| Crystal | Symmetry | System | Theory | Remark | Result |
|---|---|---|---|---|---|
| α-Al2O3 | - | complex of a silicon-for-aluminum substitution and an yttrium-for-aluminum substitution, charge 0, spin 1/2, about C3 symmetry, nucleus: O with 2 Al at 1.77 to 1.79 Å and 1 Y at 2.17 Å, 2.35 Å from the atom with the most spin, mean of 3 alike | DD-PBE0 on HSE06 geometries | this charge is never the stable one | isotropic ¹⁷O hyperfine coupling a -85.0 MHz; axial ¹⁷O hyperfine coupling b (A∥ = a + 2b) -15.7 MHz; quadrupole coupling eQVzz/h of ¹⁷O -3.19 MHz; net spin on the atom (in its Voronoi cell) 0.106 electrons |
| monoclinic HfO2 | - | rhodium-for-hafnium substitution, charge +2, spin 3/2, about C1 symmetry, nucleus: O with 1 Rh at 2.13 Å and 3 Hf at 2.20 to 2.45 Å, 2.13 Å from the atom with the most spin | r2SCAN on HSE06 geometries | a lower, rearranged state exists; in a test radical the isotropic part was over 25% off the all-electron value | isotropic ¹⁷O hyperfine coupling a -5.20 MHz; axial ¹⁷O hyperfine coupling b (A∥ = a + 2b) -2.42 MHz |
| monoclinic ZrO2 | P21/c | Nb on Zr's site next to Y on Zr's site, charge -1, spin 1/2, about C1 symmetry, nucleus: O with 3 Zr at 2.12 to 2.29 Å and 1 Nb at 2.20 Å, 2.2 Å from the atom with the most spin | HSE | - | isotropic ¹⁷O hyperfine coupling a 0.54 MHz; axial ¹⁷O hyperfine coupling b (A∥ = a + 2b) -3.30 MHz; net spin on the atom (in its Voronoi cell) 0.029 electrons; net p spin on the atom (in its PAW sphere) 0.006 electrons |